Calculated properties

hydroxylated α-cristobalite SiO2(101) (single silanols, 4.9 OH/nm²), band of the torsion of OH bonded to Hf (mixed with the motion of the slab's own bonds; one mode per cell) at the reacting site after the step O-Hf(C5H5)2Cl* + H2O → O-Hf(C5H5)2(OH)* + HCl (earlier: HfCp2Cl2 binds at O-H and loses Cl as HCl), 1.6 nm² cell by r2SCAN+rVV10 (remark: such values missed their lab check in r2SCAN+rVV10; the product may have lower forms; less sure, as it couples to atoms that were held) => band position (harmonic approximation) 576 cm-1, harmonic frequency ω of the deuterated analog (D for H) 429 cm-1